When an O atom (bonded to 1 In, 1 Ga and 2 Zn; 3.76 Å from the defect) at interstitial H (charge +1; as a hydroxyl; nearest metals Ga at 2.5 Å, Ga at 2.6 Å, Zn at 2.6 Å, In at 2.7 Å and Ga at 2.9 Å) in amorphous InGaZnO4 of low density (5.24 g/cm³) is calculated with LAK on r2SCAN geometries (remark: such values missed their lab check; a learned potential made the glass), the ¹⁷O QCC (C_Q) is 1.84 MHz.